DFT results

## Be1 P2 Zn2 (space group I4_1/amd)
an optimally tuned hybrid (PBE-based, with a spin-orbit correction) results
calculated lowest direct band gap minus fundamental band gap from the optimally tuned hybrid: 0.00 eV